compound	symmetry	system	theory	result
cubic Sc2CoO4	#227	-	r²SCAN+U	Co RMS displacement per axis at 0 K 0.041 Å; Sc RMS displacement per axis at 0 K 0.041 Å; O RMS displacement per axis at 0 K 0.053 Å
rhombohedral RuAgCa2O6	#146	temperature: 300 K	r2SCAN meta-GGA	κ_ph 3.6 W/(m K); κ_lat without phonon-isotope scattering 3.6 W/(m K); polycrystalline lattice thermal conductivity (100 nm grain size) 2.7 W/(m K); lattice heat diffusivity 1.3 mm²/s; ρc_v 2.69 MJ/(m³ K); heat-capacity-weighted phonon–phonon linewidth in per cent of frequency 3.2
Bi3InSn2Se8	C2/m	electrons	HSE06+SOC	max. power factor/τ (T = 300 K) 3.2 ×10¹⁰ W/(m K² s); max. power factor/τ (T = 600 K) 5.2 ×10¹⁰ W/(m K² s); max. power factor/τ (T = 900 K) 6.4 ×10¹⁰ W/(m K² s)
La3MnGa5O14	P321	-	r²SCAN+U and HSE06	maximum thickness-shear electromechanical coupling coefficient k² 1.9 %; largest effective e_31 of a substrate-clamped film 0.60 C/m2; highest figure of merit for piezoelectric energy harvesting 2.3 GPa